DFT results

Formula	Symmetry	Theory	Average electron effective mass [m_e]
InAl3PSb3	Pmm2	r2SCAN	0.15